Computed values

Task: estimate the r2SCAN meta-GGA result for La2Fe2Al2C [C2/m] (+0.8% biaxial strain in the (001) plane).
Answer: density of electronic states g(E) within roughly 0.2 eV on either side of the Fermi level 0.622 states/eV per atom, strain energy 1.168 meV/atom and mean biaxial stress (tension positive) 1.160 GPa

Task: estimate the WC result for Ni3Ga [Pm-3m].
Answer: density of electronic states g(E) within roughly 0.2 eV on either side of the Fermi level 1.084 states/eV per atom, ⟨v$_{F}$⟩ 2.170 10⁵ m/s, spin polarization near E$_{F}$ -22.50 % and largest atomic spin magnetic moment 0.186 Bohr magnetons

Task: estimate the DFT (PBEsol) result for Cu$_{2}$HgPbTe$_{4}$ [No. 121].
Answer: density of electronic states g(E) within roughly 0.2 eV on either side of the Fermi level 0.296 states/eV per atom

Task: estimate the TPSS result for CuTaN$_{2}$ [No. 123].
Answer: density of electronic states g(E) within roughly 0.2 eV on either side of the Fermi level 0.402 states/eV per atom and ⟨v$_{F}$⟩ 5.793 10⁵ m/s

Q: What does DFT (PBEsol) give for Au$_{4}$Ag$_{2}$ZnCd [No. 139] ([110] axis strained by +3%, remaining dimensions unchanged)?
A: The density of electronic states g(E) within roughly 0.2 eV on either side of the Fermi level is 0.293 states/eV per atom, the strain energy is 6.441 meV/atom and the uniaxial stress (+ tensile, − compressive) is 3.966 GPa.

Task: estimate the LAK result for Ti$_{3}$MoRu$_{2}$ [No. 123] (in the Zr$_{3}$MoRu$_{2}$ lattice).
Answer: density of electronic states g(E) within roughly 0.2 eV on either side of the Fermi level 0.792 states/eV per atom

Task: estimate the r2SCAN meta-GGA result for Mn2Ge [P63/mmc] (+0.5% biaxial strain in the (0001) plane).
Answer: density of electronic states g(E) within roughly 0.2 eV on either side of the Fermi level 0.527 states/eV per atom, spin polarization near E$_{F}$ -27.80 %, largest atomic spin magnetic moment 3.484 Bohr magnetons, strain energy 0.557 meV/atom and mean biaxial stress (tension positive) 1.301 GPa

Task: estimate the r2SCAN meta-GGA result for Ti$_{2}$Ru$_{2}$C$_{3}$ [No. 12].
Answer: density of electronic states g(E) within roughly 0.2 eV on either side of the Fermi level 0.590 states/eV per atom

Q: What does r2SCAN meta-GGA give for Ti$_{6}$Al$_{2}$N [No. 164]?
A: The density of electronic states g(E) within roughly 0.2 eV on either side of the Fermi level is 0.952 states/eV per atom.

Q: What does WC give for Mo$_{2}$SiGe$_{3}$ [No. 38]?
A: The density of electronic states g(E) within roughly 0.2 eV on either side of the Fermi level is 0.181 states/eV per atom.

Q: What does HSE06 hybrid DFT give for AgAl$_{7}$ [No. 10]?
A: The density of electronic states g(E) within roughly 0.2 eV on either side of the Fermi level is 0.302 states/eV per atom.

Q: What does TPSS give for TiVMoIr [No. 216]?
A: The density of electronic states g(E) within roughly 0.2 eV on either side of the Fermi level is 0.388 states/eV per atom and the ⟨v$_{F}$⟩ is 3.163 10⁵ m/s.

Task: estimate the HSE06 hybrid DFT result for Ti$_{3}$Mo [No. 71] (in the V$_{3}$Mo lattice).
Answer: density of electronic states g(E) within roughly 0.2 eV on either side of the Fermi level 0.921 states/eV per atom and ⟨v$_{F}$⟩ 3.956 10⁵ m/s

Task: estimate the OFR2 result for InVSe$_{2}$ [No. 187] (+2.25% [0001]/[1$\bar{1}$00] shear strain).
Answer: density of electronic states g(E) within roughly 0.2 eV on either side of the Fermi level 0.546 states/eV per atom, ⟨v$_{F}$⟩ 3.463 10⁵ m/s, strain energy 0.429 meV/atom and τ$_{shear}$ 0.280 GPa

Task: estimate the HSE06 hybrid DFT result for Er3Sb2Te [P-3m1].
Answer: density of electronic states g(E) within roughly 0.2 eV on either side of the Fermi level 0.291 states/eV per atom, spin polarization near E$_{F}$ -1.70 % and largest atomic spin magnetic moment 3.022 Bohr magnetons

Task: estimate the WC result for Mo$_{4}$CuGa [No. 97].
Answer: density of electronic states g(E) within roughly 0.2 eV on either side of the Fermi level 0.683 states/eV per atom

Task: estimate the HSE06 hybrid DFT result for Heusler Co$_{2}$MnSn.
Answer: density of electronic states g(E) within roughly 0.2 eV on either side of the Fermi level 0.579 states/eV per atom, spin polarization near E$_{F}$ -62.89 % and largest atomic spin magnetic moment 4.089 Bohr magnetons
When it is measured, the ordered moment is 3.6 μB (L2_1, for Mn).

Task: estimate the HSEsol+SOC result for NbRu$_{3}$ [No. 194].
Answer: density of electronic states g(E) within roughly 0.2 eV on either side of the Fermi level 0.842 states/eV per atom

Q: What does HSE06 hybrid DFT give for Ta2NiPdAl2 [C2/m]?
A: The density of electronic states g(E) within roughly 0.2 eV on either side of the Fermi level is 0.535 states/eV per atom.

Task: estimate the DFT (PBEsol) result for HfCoCuSi$_{2}$ [No. 119] (in the HfRhCuSi$_{2}$ lattice).
Answer: density of electronic states g(E) within roughly 0.2 eV on either side of the Fermi level 0.686 states/eV per atom

Q: What does r2SCAN meta-GGA give for Cu$_{4}$PtAl$_{5}$ [No. 123]?
A: The density of electronic states g(E) within roughly 0.2 eV on either side of the Fermi level is 0.228 states/eV per atom.

Q: What does r2SCAN+D3(BJ) give for Sr$_{2}$LuWO$_{6}$ [No. 12] (+4.5% [100]/[010] shear strain)?
A: The density of electronic states g(E) within roughly 0.2 eV on either side of the Fermi level is 0.354 states/eV per atom, the strain energy is 3.979 meV/atom and the τ$_{shear}$ is 2.351 GPa.

Q: What does r2SCAN meta-GGA give for L12 Ni3Sn [Pm-3m] (-1.5% biaxial strain in the (001) plane)?
A: The density of electronic states g(E) within roughly 0.2 eV on either side of the Fermi level is 0.639 states/eV per atom, the ⟨v$_{F}$⟩ is 1.573 10⁵ m/s, the strain energy is 4.831 meV/atom and the mean biaxial stress (tension positive) is -4.363 GPa.

Q: What does DFT (PBEsol) give for V$_{4}$Cr [No. 166] (+2.25% [11$\bar{2}$0]/[0001] shear strain)?
A: The density of electronic states g(E) within roughly 0.2 eV on either side of the Fermi level is 1.369 states/eV per atom, the strain energy is 1.664 meV/atom and the τ$_{shear}$ is 1.747 GPa.

Task: estimate the optB88-vdW result for W2Nb2CN3 [Amm2] (on the lattice of Ta2Nb2CN3).
Answer: density of electronic states g(E) within roughly 0.2 eV on either side of the Fermi level 0.287 states/eV per atom

Task: estimate the revTPSS result for BaHfAs$_{2}$ [No. 166].
Answer: density of electronic states g(E) within roughly 0.2 eV on either side of the Fermi level 0.182 states/eV per atom and ⟨v$_{F}$⟩ 5.786 10⁵ m/s

Q: What does DFT (PBEsol) give for hexagonal diamond Sn [No. 194]?
A: The density of electronic states g(E) within roughly 0.2 eV on either side of the Fermi level is 0.054 states/eV per atom.

Q: What does revTPSS give for Cu3Ni [Pmm2] (on the lattice of Cu3Al)?
A: The density of electronic states g(E) within roughly 0.2 eV on either side of the Fermi level is 0.482 states/eV per atom and the ⟨v$_{F}$⟩ is 4.654 10⁵ m/s.

Task: estimate the HSE06 hybrid DFT result for ZrMo$_{2}$SiC$_{4}$ [No. 156] (biaxially strained by +1% in the (10$\bar{1}$0) plane).
Answer: density of electronic states g(E) within roughly 0.2 eV on either side of the Fermi level 0.242 states/eV per atom, strain energy 2.325 meV/atom and mean biaxial stress (tension positive) 2.937 GPa

Task: estimate the HSE03 result for PtRh$_{2}$Zn [No. 65].
Answer: density of electronic states g(E) within roughly 0.2 eV on either side of the Fermi level 0.588 states/eV per atom and ⟨v$_{F}$⟩ 6.090 10⁵ m/s

Task: estimate the r2SCAN+rVV10 result for V2Pt [Fmmm] (on the lattice of V2Ni).
Answer: density of electronic states g(E) within roughly 0.2 eV on either side of the Fermi level 0.846 states/eV per atom and ⟨v$_{F}$⟩ 3.853 10⁵ m/s

Task: estimate the PBEsol+SOC result for Mn4BC [I422].
Answer: density of electronic states g(E) within roughly 0.2 eV on either side of the Fermi level 1.134 states/eV per atom